First-principles data

We ran RPBE on isolated Mo(ads) at step B (triangular microfacet) of Ir(111) and found that its adsorption energy difference between the foot of the step and the terrace (step minus terrace, negative if the step is favored) is -0.724 eV.

We ran r2SCAN+rVV10 on a single Cu adatom at a close-packed step, with In in every second site of its edge, of Cu(100) (remark: the adatom is metastable, as it's lower once it enters or rearranges the surface; the added element's arrangement is assumed) and found that its adsorption energy difference between the foot of the step and the terrace (step minus terrace, negative if the step is favored) is -0.486 eV.

We ran PBEsol on a single Mo adatom at an A step (with a square microfacet) of Ru(0001) and found that its adsorption energy difference between the foot of the step and the terrace (step minus terrace, negative if the step is favored) is -1.183 eV.

When a single Rh adatom at an Al-substituted B-type step of Rh(111), with every second edge atom replaced by Al is calculated with r2SCAN+rVV10 (remark: the adatom is metastable, as it's lower once it enters or rearranges the surface; the slab's magnetism may be an artefact; the added element's arrangement is assumed), the adsorption energy difference between the foot of the step and the terrace (step minus terrace, negative if the step is favored) is -0.914 eV.

When a single Rh adatom at a close-packed step of Ta(110) is calculated with PBEsol, the adsorption energy difference between the foot of the step and the terrace (step minus terrace, negative if the step is favored) is -0.639 eV.

We ran r2SCAN+rVV10 on a homoepitaxial Mo adatom at a close-packed step of Mo(110), Ti solute atoms sitting in every other site of the step edge (remark: the adatom is metastable, as it's lower once it enters or rearranges the surface; the program warned about an electronic state; the slab's magnetism may be an artefact; the added element's arrangement is assumed) and found that its adsorption energy difference between the foot of the step and the terrace (step minus terrace, negative if the step is favored) is -0.790 eV.

When a single Ru adatom at a B step (with a triangular microfacet) of fcc Co(111) is calculated with r2SCAN+rVV10, the adsorption energy difference between the foot of the step and the terrace (step minus terrace, negative if the step is favored) is -0.765 eV.

When a single Cu adatom at an A step (with a square microfacet) of Al(111) is calculated with PBEsol, the adsorption energy difference between the foot of the step and the terrace (step minus terrace, negative if the step is favored) is -0.975 eV.

When a single Mo adatom at a close-packed step of W(110) is calculated with r2SCAN+rVV10 (remark: the slab's magnetism may be an artefact), the adsorption energy difference between the foot of the step and the terrace (step minus terrace, negative if the step is favored) is -0.481 eV.

We ran RPBE on the isolated W adatom on Pt(111) at an A step (square microfacet) (remark: the adatom is metastable, as it's lower once it enters or rearranges the surface) and found that its adsorption energy difference between the foot of the step and the terrace (step minus terrace, negative if the step is favored) is -1.393 eV.